Computed values

At the r²SCAN+rVV10 level, one O2 molecule on free-standing monolayer h-BN with a ten-atom hole (two fused rings) whose 8 rim atoms each carry one H (the relaxed defect's two sides differ, and one is called the upper, in its physisorption well on the upper side) (remark: the molecule can also react with the sheet) shows a height of its centre of mass above the sheet's mid-plane of 1.97 Å, an in-plane separation between the molecular center of mass (COM) and the center of the defect of 0.05 Å, an acute inclination of the molecular axis to the sheet normal of 89 deg, a net molecular charge (Bader) of -0.01 e, a minimum O(molecule)–H(membrane) separation of 2.62 Å and an O-O bond length in the molecule of 1.224 Å.